Calculated properties

* alpha-cristobalite SiO2 (101) surface carrying 4.9 × 10¹⁴ single silanols/cm², band of the Si-O stretch of OH bonded to Si (mixed with the motion of the slab's own bonds; one mode per cell) at the reacting site after the step O-H* + InMe3 → O-InMe2* + CH4, 1.6 nm² cell: PBEsol (remark: such values missed their lab check in r2SCAN+rVV10; the product may have lower forms) harmonic wavenumber 906 cm-1
* a-Ga2O3, O atom (bonded to 3 Ga; 2.20 Å from the defect) at interstitial H (charge +1; as a hydroxyl; nearest metals Ga at 2.5 Å, Ga at 2.6 Å, Ga at 2.6 Å, Ga at 3.2 Å and Ga at 3.3 Å): r2SCAN (remark: not checked against measurements; a learned potential made the glass; without the cell's charged background, about 0.2 eV higher per unit of positive charge; with the core hole its sign may differ) initial-state O 1s binding-energy shift (relative to its element's mean in the defect-free film) -0.23 eV, initial-state O 1s binding-energy shift (relative to the same atom without the defect) 0.10 eV
* rutile TiO2 with 1 Al for Ti and 1 Sb for Ti in 16 formula units, lowest arrangement found, stress-free, space group Fmm2: PBEsol (remark: not checked against measurements) lowest zone-center optical phonon (48-atom cell, no LO-TO splitting) 47 cm-1, highest zone-center optical phonon (48-atom cell, no LO-TO splitting) 793 cm-1
* thermal ALD, film: RhAl, starting surface: RhAl(110), mixed Al/Rh termination, pulse sequence: Rh(CH2CHCH2)(CO)2, AlH(CH3)2, doses: 10 Pa for 2 s then 100 Pa for 10 s, with 5 s purges: a mean-field microkinetic model on r²SCAN+rVV10//rev-vdW-DF2 (worse than guessing on published processes) (remark: this model missed its lab check; the model has no sink for the precursor's carbon, so any that stays limits growth; the cycles deposit an excess of the co-reactant's metal, with solid C favoured; the co-reactant alone keeps depositing its own metal) net Al growth per cycle (300 °C) 3.1 atoms/nm², net Rh growth per cycle (300 °C) 0.0096 atoms/nm²
* aqueous half-reaction [Ni(OH)3(H2O)3] + e⁻ ⇌ [Ni(OH)3(H2O)3]⁻: ωB97M-V/SMD//B3LYP-D4 with no outer waters and a literature proton hydration energy (remark: this method missed its lab check; the method's mean absolute error on like measurements is 0.49 V) standard reduction potential vs SHE 0.93 V
* W in place of Si at the (011) twin boundary in C54-phase TiSi2, 0.88 solute atoms per nm², with a the shortest axis and c the longest: LAK + Landauer transport (remark: the same calculation in r2SCAN missed its lab check on pure metals' clean boundaries; may not be converged) specific resistance added to the clean boundary's 0.228 fΩ m², specific resistance 1.04 fΩ m², mean electron reflection probability 39.1 %, Landauer conductance per area 0.3749 ×10¹⁵ S/m²
* aqueous cleavage of the B-N bond of B(NH2)(OH)-NHB(NH2)2 (a cluster model of boron nitride) by HF with H3O⁺, 3 further explicit waters, etchant at 1 mol/L, its parts already together, associative path: LC-ωPBE-D3(BJ)/SMD//B3LYP-D4 (remark: this method missed its lab check; the change with temperature is unreliable; probably overstates the barrier, as another protonated group would leave first; rough, as its top isn't a saddle) log10 of the Eyring rate per bond in s⁻¹ (80 °C, 1 mol/L of preassociated etchant) 1.7
* non-crystalline InGaZnO4 formed by cooling at 270 kelvin per picosecond, In atom (bonded to 6 O; 2.08 Å from the defect) at an O vacancy holding one H (charge +1; as H on metal; the missing O was bonded to 1 In, 1 Ga and 2 Zn; nearest metals Ga at 1.9 Å, Zn at 2.0 Å, In at 2.1 Å, Zn at 2.6 Å and Ga at 3.5 Å): r2SCAN (remark: not checked against measurements; a learned potential made the glass; without the cell's charged background, about 0.2 eV higher per unit of positive charge; with the core hole its sign may differ) initial-state In 1s binding-energy shift (relative to its element's mean in the defect-free film) 0.27 eV, initial-state In 1s binding-energy shift (relative to the same atom without the defect) 0.34 eV
* reaction O2* → 2 O* on Ru/Si-terminated CsCl-type RuSi(110) precovered with 13.4 O per nm², 0.97 nm² cell: harmonic transition-state theory on r²SCAN+rVV10//rev-vdW-DF2 (remark: the same calculation in rev-vdW-DF2 missed its lab check on clean surfaces' barriers; the layer has a lower arrangement that the search missed; the surface itself rearranges; the layer rearranges into a higher form than its reference, and a lower one may exist; may include a further rebuilding of the surface; the path may rise further; any barrier to entering the layer is left out; only an estimate, as no saddle converged) log10 of the reaction probability per collision from the gas (300 °C, if the layer doesn't block it) 0.0
* amorphous InGaZnO_x (In/Ga/Zn molar ratio 2/2/1), Zn atom (bonded to 4 O; 2.56 Å from the defect) at interstitial H (charge -1; as a hydroxyl; nearest metals Ga at 2.4 Å, Zn at 2.6 Å, Zn at 2.6 Å, In at 2.8 Å and Ga at 2.9 Å): LAK on r²SCAN geometries (remark: such values missed their lab check; a learned potential made the glass; it may ionize in a larger cell; metals trap two of the electrons, and in HSE06 such forms are almost never as stable as charge +1; the sign means little, as η is near 1) quadrupole coupling C_Q of ⁶⁷Zn 14.5 MHz
* AlMo3 (Pm-3n), chlorine trapped by the molybdenum vacancy, Cl next to 3 Al and 6 Mo: r2SCAN (remark: rough, from a coarse k-mesh) relaxation volume 3.2 Å³
* beta-Si3N4, C–Ge defect pair (C_N–Ge_Si), charge +1, C1 symmetry: PBEsol at r²SCAN's lattice bond length C-N (at the defect) 1.624 Å